Computed values

crystal; case; functional; remark; mass-weighted structural difference ΔQ = (Σ mi ΔR_i²)^½ between charge states +1 and 0 [amu^½ Å]; maximum atomic displacement between charge states +1 and 0 [Å]
GaN; Be_{Ga}-V_{Ga} associate, total magnetization (μB): 1 for q = +1, 0 for q = 0, metastable minimum for q = 0; DD-r2SCAN; the same atoms are lower as another defect; 1.62; 0.12